Calculated properties

We ran r2SCAN on YScAlN3 [Imm2] (on the lattice of YScGaN3) and found that its calculated lowest direct bandgap is 1.629 eV.

We ran PBE+D3 on Ca1 Cd1 O3 Zn1 [#156] (-4.5% (0001) biaxial strain, out-of-plane dimension fixed) and found that its calculated lowest direct bandgap is 0.655 eV.

When Sc2InGaO6 [R3] (-2.25% biaxial strain in the (0001) plane, other dimensions held) is calculated with LDA, the calculated lowest direct bandgap is 4.154 eV.

When In1 Se5 Sr2 Y1 [#36] is calculated with PBEsol, the calculated lowest direct bandgap is 1.262 eV.

When tetragonal BaO<sub>2</sub> [#139] is calculated with LDA, the calculated lowest direct bandgap is 1.964 eV.

We ran revTPSS on Ba2PbTiO6 [Pmm2] (-2.4% uniaxial strain along [100]) and found that its calculated lowest direct bandgap is 1.009 eV.

When Cu2ZnSnS4 [I-4] (+3% shear strain between [001] and [110]) is calculated with PBE, the calculated lowest direct bandgap is 0.184 eV.

We ran r2SCAN on ordered Hf<sub>0.5</sub>Zr<sub>0.5</sub>GeO<sub>4</sub> [#3] (under +3.38% shear between [010] and [001]) and found that its calculated lowest direct bandgap is 3.792 eV.